Simulation summary

DFT (LDA) run on SrAu2SnSe4 [I222, no. 23], (010) surface, 11.8 Å film finished: calculated smallest direct gap = 0.786 eV